Relaxed structures from a DFT study of W on Ga's site in GaAs (F-43m)

They can include metastable forms, forms that only their symmetry keeps from distorting, and reference structures, such as a clean host or a free molecule. Many lattices were held, and may come from another functional. Learned potentials proposed many of the starting structures, and made any amorphous part.

A supercell with the defect (108 As, 107 Ga and 1 W atoms, charge -1), relaxed in r2SCAN:
216
Lattice="0 0 -17.0037 17.0042 0 0 0 -17.0043 0" pbc="T T T"
Ga 2.834 -14.173 -16.989
Ga 14.173 -2.834 -16.99
As 1.398 -15.61 -15.605
As 7.084 -15.587 -15.587
As 12.754 -15.586 -15.585
As 9.919 -12.753 -15.586
As 15.586 -12.754 -15.585
As 4.257 -12.746 -15.587
As 1.416 -9.92 -15.587
As 7.087 -9.917 -15.586
As 12.753 -9.919 -15.586
As 4.251 -7.085 -15.587
As 9.917 -7.087 -15.586
As 15.587 -7.084 -15.587
As 1.418 -4.251 -15.586
As 7.085 -4.251 -15.587
As 12.746 -4.257 -15.587
As 4.251 -1.418 -15.586
As 9.92 -1.416 -15.587
As 15.61 -1.399 -15.605
Ga 2.836 -16.992 -14.168
Ga 0.014 -14.173 -14.169
Ga 5.667 -14.169 -14.169
Ga 11.341 -14.175 -14.174
Ga 2.835 -11.336 -14.169
Ga 8.503 -11.337 -14.17
Ga 14.175 -11.341 -14.174
Ga 0 -8.502 -14.17
Ga 5.668 -8.501 -14.17
Ga 11.337 -8.503 -14.17
Ga 2.829 -5.664 -14.175
Ga 8.501 -5.668 -14.17
Ga 14.169 -5.668 -14.169
Ga 5.664 -2.83 -14.174
Ga 11.336 -2.835 -14.169
Ga 16.992 -2.836 -14.168
Ga 8.502 0 -14.17
Ga 14.173 -0.014 -14.169
As 9.919 -15.586 -12.753
As 15.586 -15.586 -12.753
As 7.086 -12.752 -12.752
As 12.754 -12.754 -12.754
As 4.252 -9.918 -12.752
As 9.919 -9.919 -12.753
As 15.586 -9.919 -12.752
As 1.417 -7.085 -12.753
As 7.085 -7.085 -12.753
As 12.752 -7.086 -12.752
As 9.918 -4.252 -12.752
As 4.249 -4.25 -12.754
As 1.418 -1.418 -12.753
As 7.085 -1.417 -12.753
As 4.258 -15.586 -12.746
As 1.417 -12.746 -12.747
As 15.586 -4.258 -12.746
As 12.746 -1.417 -12.747
Ga 2.834 -14.169 -11.336
Ga 8.503 -14.171 -11.336
Ga 14.175 -14.175 -11.34
Ga 0.001 -11.333 -11.333
Ga 5.668 -11.336 -11.336
Ga 11.339 -11.339 -11.338
Ga 2.833 -8.501 -11.336
Ga 8.502 -8.502 -11.336
Ga 14.171 -8.503 -11.336
Ga -0.001 -5.672 -11.332
Ga 5.666 -5.666 -11.338
Ga 11.336 -5.668 -11.336
Ga 2.829 -2.829 -11.34
Ga 8.501 -2.833 -11.336
Ga 14.169 -2.834 -11.337
Ga 0 0 -11.344
Ga 5.672 0.001 -11.332
Ga 11.334 -0.002 -11.333
As 1.416 -15.587 -9.92
As 7.087 -15.587 -9.917
As 12.753 -15.586 -9.919
As 4.251 -12.752 -9.918
As 9.919 -12.753 -9.919
As 15.586 -12.753 -9.919
As 1.417 -9.917 -9.917
As 7.085 -9.919 -9.919
As 12.753 -9.919 -9.919
As 4.251 -7.085 -9.919
As 9.919 -7.085 -9.919
As 15.587 -7.087 -9.917
As 1.417 -4.251 -9.919
As 7.084 -4.251 -9.919
As 12.752 -4.251 -9.918
As 4.251 -1.417 -9.919
As 9.917 -1.417 -9.917
As 15.587 -1.416 -9.92
Ga 0 -14.171 -8.502
Ga 5.668 -14.171 -8.501
Ga 11.337 -14.171 -8.502
Ga 2.833 -11.337 -8.501
Ga 8.502 -11.337 -8.502
Ga 14.171 -11.337 -8.502
Ga 0.001 -8.502 -8.502
Ga 5.667 -8.502 -8.502
Ga 11.337 -8.502 -8.502
Ga 2.833 -5.668 -8.503
Ga 8.502 -5.667 -8.502
Ga 14.171 -5.668 -8.501
Ga 0 -2.833 -8.502
Ga 5.668 -2.833 -8.503
Ga 11.337 -2.833 -8.501
Ga 2.834 0 -8.502
Ga 8.502 -0.001 -8.502
Ga 14.171 0 -8.502
As 4.251 -15.586 -7.085
As 9.917 -15.586 -7.087
As 15.588 -15.588 -7.084
As 1.417 -12.753 -7.085
As 7.085 -12.753 -7.085
As 12.753 -12.753 -7.086
As 4.251 -9.919 -7.085
As 9.919 -9.919 -7.085
As 15.586 -9.917 -7.087
As 1.417 -7.087 -7.087
As 7.085 -7.085 -7.085
As 12.753 -7.085 -7.085
As 4.252 -4.252 -7.086
As 9.919 -4.251 -7.085
As 15.586 -4.251 -7.085
As 1.416 -1.416 -7.084
As 7.087 -1.417 -7.087
As 12.753 -1.417 -7.085
Ga 2.83 -14.175 -5.663
Ga 8.502 -14.171 -5.667
Ga 14.17 -14.17 -5.667
Ga -0.001 -11.333 -5.672
Ga 5.666 -11.339 -5.665
Ga 11.337 -11.337 -5.667
Ga 2.833 -8.503 -5.667
Ga 8.502 -8.502 -5.667
Ga 14.171 -8.502 -5.667
Ga 0.002 -5.671 -5.671
Ga 5.668 -5.668 -5.668
Ga 11.339 -5.666 -5.665
Ga 2.835 -2.835 -5.668
Ga 8.503 -2.833 -5.667
Ga 14.175 -2.83 -5.663
Ga 0.001 0 -5.659
Ga 5.671 -0.002 -5.671
Ga 11.332 0.001 -5.672
As 7.085 -15.587 -4.251
As 12.746 -15.586 -4.259
As 9.918 -12.753 -4.251
As 15.586 -12.746 -4.259
As 1.417 -9.919 -4.251
As 7.085 -9.919 -4.251
As 12.753 -9.918 -4.251
As 4.251 -7.086 -4.252
As 9.919 -7.085 -4.251
As 15.586 -7.085 -4.251
As 1.417 -4.257 -4.258
As 7.086 -4.251 -4.252
As 4.257 -1.417 -4.258
As 9.919 -1.417 -4.251
As 1.419 -15.586 -4.25
As 4.25 -12.754 -4.25
As 12.754 -4.25 -4.25
As 15.586 -1.419 -4.25
Ga 14.168 -16.994 -2.836
Ga 5.664 -14.175 -2.829
Ga 11.337 -14.17 -2.834
Ga 16.994 -14.168 -2.836
Ga 2.83 -11.341 -2.829
Ga 8.502 -11.337 -2.833
Ga 14.17 -11.337 -2.834
Ga 0 -8.502 -2.833
Ga 5.668 -8.503 -2.833
Ga 11.337 -8.502 -2.833
Ga 2.834 -5.668 -2.835
Ga 8.503 -5.668 -2.833
Ga 14.175 -5.663 -2.829
Ga 0.014 -2.835 -2.831
Ga 5.668 -2.834 -2.835
Ga 11.341 -2.83 -2.829
Ga 2.835 -0.014 -2.831
Ga 8.502 0 -2.833
As 4.251 -15.586 -1.418
As 9.92 -15.588 -1.416
As 15.598 -15.598 -1.406
As 1.419 -12.754 -1.418
As 7.085 -12.753 -1.418
As 12.746 -12.746 -1.418
As 4.251 -9.919 -1.418
As 9.917 -9.917 -1.418
As 15.588 -9.92 -1.416
As 1.416 -7.084 -1.417
As 7.087 -7.087 -1.418
As 12.753 -7.085 -1.418
As 4.258 -4.258 -1.419
As 9.919 -4.251 -1.418
As 15.586 -4.251 -1.418
As 1.399 -1.399 -1.395
As 7.084 -1.416 -1.417
As 12.754 -1.419 -1.418
W 17.002 -17.002 -0.003
Ga 8.502 -14.171 0
Ga 14.168 -14.168 -0.01
Ga 0 -11.345 0.001
Ga 5.671 -11.334 0.002
Ga 11.332 -11.332 -0.001
Ga 2.833 -8.502 0
Ga 8.502 -8.502 0.001
Ga 14.171 -8.502 0
Ga 0 -5.66 0
Ga 5.672 -5.672 -0.001
Ga 11.333 -5.671 0.002
Ga 2.836 -2.836 -0.012
Ga 8.502 -2.833 0
Ga 5.66 0 0
Ga 11.345 -0.001 0.001
